1. hydroxylated m-HfO$_2$($\bar{1}$11) with 2.3 terminal OH, 2.3 bridging OH and 2.3 H$_2$O per nm², surface O atom (bonded to H and Hf, and to In of the adsorbate; accepting an H bond from O; 0.3 Å below the adsorbate-free surface's top heavy atom) beside the adsorbed product of the step O-H* + InMe3 → O-InMe2* + CH4, surface concentration Γ = 0.76 nm⁻²: r²SCAN on r²SCAN+rVV10 geometries (remark: the product may have lower forms) Bader charge on O in the ground state -1.33 e, Bader charge of O with the core hole (hole charge included) -0.84 e